Formula	Symmetry	Case	Theory	Result
rhombohedral KNbO₃	-	substitutional La on the K site (La_{K}), on 1 of 7 sublattice sites	DFT-PBEsol	calculated largest spacing between adjacent energy levels near the Fermi level 1.886 eV; calculated occupied-unoccupied gap 0.000 eV
H₂NiC₂N₄	#58	substitutional Bi on the Ni site (Bi_{Ni}), on 1 of 4 sublattice sites	DFT-HSE06	calculated occupied-unoccupied gap 1.085 eV; total magnetization of the cell 5 μB; largest single-site spin moment (m_max) 1.704 μB
TaRhNiZn(100) surface	#119	film 5.8 angstroms in thickness	DFT-PBEsol	work function 4.60 eV
A15 Mo₃Ir	-	substitutional In on the Ir site (In_{Ir}), on 1 of 8 sublattice sites	DFT-HSE06	average DOS within approximately ±0.4 eV of the Fermi level 0.802 states/eV per atom
Rb₂VF₂Br₄	#139	-	DFT-HSE06	largest single-site spin moment (m_max) 1.006 μB
Ba₅Ca	#38	neutral Ba antisite on the Ca site (Ba_{Ca}), 36-atom supercell	HSE12	average DOS within approximately ±0.4 eV of the Fermi level 1.227 states/eV per atom
Pd₂PTe₃	#164	-	DFT-r2SCAN	E_form -0.19 eV per atom
NiCuSn₂	#51	neutral Cu vacancy (V_{Cu}), 32-atom supercell	r²SCAN+rVV10	average DOS within approximately ±0.4 eV of the Fermi level 0.468 states/eV per atom